Calculated properties

crystal; functional; Hirshfeld atomic charge of gallium in product 1 [e]; r(O–H) for the bond formed in the second product [Å]; MBO of the newly formed O–H bond in product 2; Hirshfeld atomic charge of O in the second reaction product [e]
gas-phase abstraction from Ga(CH₃)₃ by OH to form Ga(CH₂)(CH₃)₂ and H₂O; ωB97X-D3(BJ); 0.49; 0.96; 1.00; -0.33